Calculated properties

WC predicts that tetragonal intermetallic MoFeCuZn in P4mm, no. 99 has a density of states within about 0.2 eV of the Fermi level of 0.612 states/eV per atom, a mean Fermi velocity of 3.458 10⁵ m/s, a spin polarisation near the Fermi level of -35.09 % and a largest spin moment on one atom of 2.438 μB.
r2SCAN+rVV10 gives trigonal SnGe2C in P3m1, no. 156 a density of states within about 0.2 eV of the Fermi level of 0.381 states/eV per atom and a mean Fermi velocity of 7.041 10⁵ m/s.